DFT results

[PBE] Li4Si (space group #139): net magnetic moment μ = 0.00 Bohr magnetons per atom